r2SCAN+rVV10 gives a short-circuited CoSi2(001)/Hf0.5Zr0.5O2(001)/CoSi2(001) capacitor with a ferroelectric Pca2_1 film and Si-terminated electrodes (8 cation planes thick, ordered alloy, fluorite-type CoSi2 strained to fit the film, abrupt single-domain model, polarization counted from cubic fluorite, with 1/2 O removed and 1/2 N added for each outermost cation at its top interface, polarized away from the top interface, planes counted from the interface that the polarization points away from) (remark: not checked against measurements; the electrode is strained by up to 5.1%) an out-of-plane component of the cation–anion relative polar displacement for cation layer 2 of 0.29 Å, an out-of-plane component of the cation–anion relative polar displacement for cation layer 3 of 0.29 Å, an out-of-plane component of the cation–anion relative polar displacement for cation layer 4 of 0.29 Å, an out-of-plane component of the cation–anion relative polar displacement for cation layer 5 of 0.29 Å, an out-of-plane component of the cation–anion relative polar displacement for cation layer 6 of 0.30 Å and an out-of-plane component of the cation–anion relative polar displacement for cation layer 7 of 0.28 Å.

HSE06//r2SCAN+rVV10 predicts that the removal of one surface atom as Ga(g) on O adsorbed on clean GaAs(110), coverage 26.6 nm⁻² (surface unit cell of 1.35 nm²) (remark: not checked against measurements; a rebuilt layer, which a real surface needn't reach; an upper bound) has a removal energy of the most easily removed site found, with surface species providing any ligands of 6.51 eV.

rev-vdW-DF2 gives the band of the O-H stretch of hydrogen-bonded OH bonded to Mo (one mode per cell) at the reacting site before the step O-MoCl3(OH)* + H2O → O-MoCl2(OH)2* + HCl (earlier: MoCl5 binds at O-H and loses Cl as HCl, then H2O replaces the grafted group's Cl with OH, releasing HCl) on α-cristobalite SiO2(101) with 4.9 single silanols per nm² (1.6 nm² cell) (remark: such values missed their lab check in r2SCAN+rVV10) a vibrational frequency in the harmonic approximation of 2956 1/cm.

TASK on r2SCAN+rVV10 geometries predicts that a shorted capacitor of tetragonal (P4mm) KNbO3 (001) between Ir(001) electrodes (16 cation planes thick, ending in NbO2 below and KO above, fcc Ir strained to fit the film, abrupt single-domain model, polarized toward the top interface) (remark: not checked against measurements; sensitive to the k-mesh; a band edge is near the Fermi level in r2SCAN+rVV10, so carriers may spill into the film) has a normal component of the electric field within the film (negative if directed against the polarisation) of -0.8 MV/cm.

r²SCAN gives W on Au's site in Au (Fm-3m) (remark: not checked against measurements) a dissolution energy of W, referenced to bulk W of 2.28 eV.

r2SCAN+rVV10 gives an MFM capacitor at V = 0 (film: Pca21 Hf0.5Zr0.5O2 (001), both electrodes: Mo (110)) (8 cation planes thick, ordered alloy, bcc Mo strained to fit the film, single domain, polarization counted from cubic fluorite, with Ge in place of all the outermost cations at its top interface, polarized toward the top interface, planes counted from the interface that the polarization points away from) (remark: not checked against measurements; an interface reacted) an average Bader charge of the cations in cation plane 7 of 2.67 e and an average Bader charge of the cations in cation plane 8 of 1.45 e.

RPBE//rev-vdW-DF2 gives the reaction Hf(N(CH3)2)(NH3)(Cp)* → Hf(HN(CH3)2)(NH2)(Cp)* on Hf/N-terminated HfN(100) (remark: this method puts whole depositions too far uphill) a reaction energy with each species adsorbed separately of -0.41 eV.

LAK on r2SCAN geometries predicts that an O atom (bonded to 2 In and 2 Zn at 1.89 to 2.48 Å) in amorphous indium-zinc oxide (2:1 In:Zn) (quenched structure 3, no defects) (remark: such values missed their lab check; a learned potential made the glass) has a ¹⁷O quadrupolar coupling constant C_Q of 1.71 MHz.

TASK gives N on O's site with added F near the interface of amorphous SiO2 on amorphous InGaZnO4 (3.0 Å into the amorphous InGaZnO4 from interface 1) (remark: one site in one model; a metastable level in HSE06; the glass itself may hold the carrier; includes a wider rearrangement of the stack; its depth differs with its charge; the same calculation in HSE06 missed its lab check) a trap energy ET − EV for the +1/0 transition, with respect to the a-InGaZnO4 valence band of 1.74 eV.

PBEsol gives the band of the antisymmetric Hf-O stretch of O bonded to two Hf and Mo (mixed with the antisymmetric Mo-O stretch of O bonded to two Hf and Mo; the higher in wavenumber of 2 such; one mode per cell) at the reacting site after the step O-H* + O-MoO2Cl* → (O)2MoO2* + HCl (earlier: MoO2Cl2 binds at O-H and loses Cl as HCl) on hydroxylated (001)-oriented monoclinic HfO2 surface with 7.6 × 10¹⁴ bridging OH/cm² (1.1 nm² supercell) (remark: not checked against measurements; the product may have lower forms) an IIR per cell (E ⊥ surface) of 0.3 km/mol.

r2SCAN on r2SCAN+rVV10 geometries predicts that a surface Zn atom (bonded to 3 O, and to O of the adsorbate; 1.5 Å below the adsorbate-free surface's top heavy atom) beside the adsorbed product of the step O-Sn(iPr)(NMe2)2* + H2O → O-Sn(iPr)(NMe2)(OH)* + HNMe2 (earlier: Sn(iPr)(NMe2)3 binds at O-H and loses NMe2 as HNMe2) on hydroxylated wurtzite ZnO(0001), with 5.6 bridging OH per nm² (coverage 0.92 per nm²) (remark: the slab has an unscreened polarization field; the product may have lower forms) has a ground-state Bader charge of Zn of 1.27 e and a final-state Bader charge of Zn, including the core-hole charge of 1.88 e.

HSE06 gives a La_Al-O_i pair in α-alumina (R-3c, #167) (ground-state structure at each charge state q) (remark: the supercell may bias an open shell's anisotropy; not checked against measurements) a defect level E(+1/0) − Ev, hydrostatic strain with ΔV/V₀ = -1.5% of 1.412 eV, a defect level E(+1/0) − Ev, hydrostatic strain with ΔV/V₀ = +1.5% of 1.429 eV, a defect level E(+1/0) − Ev, (001) biaxial strain of -2% of 1.436 eV, a defect level E(+1/0) − Ev, (001) biaxial strain of +2% of 1.201 eV, a (+1/0) charge transition level above the VBM at -1% strain under uniaxial stress along [100], most favorable defect orientation of 1.428 eV and a (+1/0) charge transition level above the VBM at +1% strain under uniaxial stress along [100], most favorable defect orientation of 1.367 eV.

r²SCAN gives an O atom (bonded to 2 In and 2 Zn; 3.61 Å from the defect) at an O vacancy holding one H (charge -1; as H on metal; the missing O was bonded to 2 In and 1 Zn; nearest metals In at 1.7 Å, Zn at 1.8 Å, In at 2.6 Å, Zn at 2.8 Å and In at 3.0 Å) in amorphous In-Zn oxide (In:Zn = 1:5) (remark: such values missed their lab check; a learned potential made the glass; it may ionize in a larger cell; metals trap two of the electrons, and in HSE06 such forms are almost never as stable as charge +1; the sign means little, as η is near 1) a ¹⁷O quadrupolar coupling constant C_Q of -3.39 MHz and a η (EFG) of 0.95.

r2SCAN+rVV10 predicts that a surface Ti atom (bonded to 5 N, and to N of the adsorbate; 0.1 Å below the adsorbate-free surface's top heavy atom; one of 2 alike) beside the adsorbed product of the step Zr(NEtMe)4 → Zr(NEtMe)3* + NEtMe* on bare TiN(100) (coverage 0.86 per nm²) (remark: the product may have lower forms) has a shortest Ti–N bond length of 2.05 Å, a maximum Ti–N bond length of 2.20 Å and a bond length between surface Ti and adsorbate N of 2.34 Å.

harmonic transition-state theory on r2SCAN+rVV10//rev-vdW-DF2 predicts that the surface reaction CCHCHCHCC_ads → CCCHCHCC_ads + H_ads on single-crystal Ir(100) (remark: the same calculation in rev-vdW-DF2 missed its lab check on barriers) has a base-10 logarithm of the forward reaction rate constant in s⁻¹ at 200 °C of 9.7, a base-10 logarithm of the forward reaction rate constant in s⁻¹ at 300 °C of 10.3, a base-10 logarithm of the forward reaction rate constant in s⁻¹ at 400 °C of 10.7 and a log10 kb (s⁻¹ per site, unit coverages) at 300 °C of 5.0.

ωB97M-V//r2SCAN+rVV10 predicts that C2H4 adsorbed on GaN(0001), with OH on three in four of the top Ga atoms and H2O on the rest (coverage 0.95 per nm², intact) (remark: not checked against measurements; the slab has an unscreened polarization field; the surface is metastable, as it has a lower form) has a ΔE_ads (negative means binding) of -0.27 eV.

ωB97M-V/SMD//B3LYP-D4 gives the second intermediate in the aqueous cleavage of the Si-Si bond of Si(OH)3-SiH2PH2 (a cluster model of phosphorus-doped silicon) by HF2⁻ (3 further explicit waters, etchant at 1 mol/L, associative path; at this point: with the bond broken and a new group on the center) a q_IAO(central Si) of 1.99 e, a q_IAO(leaving Si) of -0.19 e and a WBI of the newly formed Si–F bond of 0.61.

r2SCAN+rVV10//rev-vdW-DF2 predicts that the Ru(C6H6)(chd)* to Ru(cyclo[CCHCHCHCHCH])(chd)* + H* conversion on the (10-15) surface of ruthenium precovered with 5.9 NH per nm² (1.69 nm² cell, chd: 1,3-cyclohexadiene) (remark: the same calculation in rev-vdW-DF2 missed its lab check on clean surfaces' barriers; the layer rearranges into a higher form than its reference, and a lower one may exist; the search may have missed a lower arrangement of the layer) has an activation barrier relative to the adsorbed reactant of 0.66 eV, a transition-state level on the energy profile, with the gas-phase reactant as zero of -1.77 eV and a coverage-induced shift of the transition-state energy from its clean-surface value, both relative to the gas phase of 2.67 eV.

PBEsol predicts that Co substituting for Si at the (113) twin boundary in C54 TiSi2 (one solute atom per 0.72 nm², with a the shortest axis and c the longest) (remark: not checked against measurements; the fracture surfaces are metastable; a lower, rearranged form isn't counted; may depend strongly on the coverage) has a Rice-Wang embrittlement energy per solute atom, signed negative for embrittlers and positive for cohesion enhancers, solute at its lowest-energy site on either fracture surface of 0.69 eV.

HSE06 on r2SCAN geometries predicts that an O atom (neighbours Zn at 1.93 Å (which has 4 O), Zn at 2.01 Å (5 O), Zn at 2.10 Å (4 O), In at 2.14 Å (5 O); 2.03 Å from the defect) at an O vacancy (charge +2; the missing O was bonded to 2 In and 2 Zn; nearest metals In at 2.4 Å, In at 2.4 Å, Zn at 2.5 Å, Zn at 2.5 Å and Zn at 2.8 Å) in amorphous indium-zinc oxide (1:2 In:Zn) (remark: such values missed their lab check; a learned potential made the glass; includes a lasting rearrangement of the glass) has a ¹⁷O quadrupolar coupling constant C_Q of 3.41 MHz and a η (EFG) of 0.86.

r²SCAN predicts that ZnTe (F-43m) at a substitutional As doping level of 5.6×10²⁰ cm⁻³ (Te-site dopant fraction x = 3.12%) (ordered neutral dopants, undoped-host lattice (r2SCAN+rVV10), site sym. -43m) (remark: not checked against measurements) has an average bond length around As of 2.400 Å, an As off-center displacement of 0.00 Å and a mean undoped-host bond length at the substitution site of 2.633 Å.

r²SCAN gives the Na_Nb defect in niobium nitride (P-6m2, #187) (remark: not checked against measurements; a structure wasn't relaxed in its final electronic state) a solution energy of Na relative to bulk Na and bulk Nb of 3.62 eV.

transition-state theory on r2SCAN+rVV10 predicts that the reaction Si-H* + InEt3 → Si-InEt2* + C2H6 (ligand exchange on a hydrogen-ended surface) on Si(100)-(2×1):H (one H per dimer atom) (1.18 nm² surface cell) (remark: not checked against measurements) has a base-10 log of the elementary-step rate constant, in s⁻¹, from the adsorbed initial state at 100 °C of 0.9, a base-10 log of the elementary-step rate constant, in s⁻¹, from the adsorbed initial state at 200 °C of 3.3, a base-10 log of the elementary-step rate constant, in s⁻¹, from the adsorbed initial state at 300 °C of 4.9 and a base-10 log of the elementary-step rate constant, in s⁻¹, from the adsorbed initial state at 400 °C of 6.0.

r²SCAN gives a C_As-O_As pair in zinc blende aluminum arsenide (charge 0, Cs symmetry, local vibrational mode: the 5th highest of 12 found about its light atoms) (remark: further local modes may be missing) a vibrational frequency in the harmonic approximation of 452 1/cm and a harmonic wavenumber after ¹⁶O → ¹⁸O isotopic substitution of the defect's oxygen of 434 1/cm.